MoAlGe (P3212)
functional: DFT-LDA
average DOS within approximately ±0.4 eV of the Fermi level: 0.482 states/eV per atom

L12 HfRh₃, neutral missing Rh atom (v_Rh), simulation box of 32 atoms
functional: DFT (PBEsol)
average DOS within approximately ±0.4 eV of the Fermi level: 0.966 states/eV per atom

NbSSe, Br incorporated on the Se sublattice (Br_Se) in a sheet, 8.33% Br substitution
functional: RPBE
average DOS within approximately ±0.4 eV of the Fermi level: 0.608 states/eV per atom

monoclinic SeTe₃W₂ (Pm, #6)
functional: vdW-DF-cx
average DOS within approximately ±0.4 eV of the Fermi level: 0.295 states/eV per atom

tetragonal magnesium yttrium germanide (MgY₂Ge₂) (P4/mbm, #127)
functional: DFT-LDA
average DOS within approximately ±0.4 eV of the Fermi level: 0.319 states/eV per atom

tetragonal intermetallic Fe₇Co₄Ni₃ (P4/mmm, #123), Mn incorporated on the Fe sublattice (Mn_Fe) (site 1 of 4), 7.14% Mn substitution
functional: DFT (PBE)
average DOS within approximately ±0.4 eV of the Fermi level: 0.930 states/eV per atom
spin polarization ratio near the Fermi energy: -62.76 %
total magnetic moment per cell: 57.55 μ_B
max. atomic spin moment m_s: 3.167 μ_B

hexagonal NbS₂Se₂W (P6̄m2, #187), Ta incorporated on the Nb sublattice (Ta_Nb), 1 of 4 replaced
functional: vdW-DF-cx
average DOS within approximately ±0.4 eV of the Fermi level: 0.392 states/eV per atom

Heusler LiAg2In (Fm-3m), neutral Li vacancy, 32-atom cell
functional: DFT (r2SCAN)
remark: doubtful
average DOS within approximately ±0.4 eV of the Fermi level: 0.295 states/eV per atom

Be4CuZn (F-43m)
functional: SCAN
average DOS within approximately ±0.4 eV of the Fermi level: 0.141 states/eV per atom

tetragonal yttrium titanium aluminum carbide (Y₃Ti₃Al₂C₂) (P4mm, #99), neutral missing Al atom (v_Al) (8-fold site), simulation box of 30 atoms
functional: DFT (r2SCAN)
average DOS within approximately ±0.4 eV of the Fermi level: 0.766 states/eV per atom

trigonal CGeSi₂ (P3m1, #156)
functional: DFT (r2SCAN)
remark: doubtful
average DOS within approximately ±0.4 eV of the Fermi level: 0.126 states/eV per atom

tetragonal strontium zirconium ruthenium oxide (Sr₂ZrRuO₆) (I4/m, #87)
functional: DFT (PBE)
average DOS within approximately ±0.4 eV of the Fermi level: 0.282 states/eV per atom
spin polarization ratio near the Fermi energy: -68.40 %
max. atomic spin moment m_s: 1.387 μ_B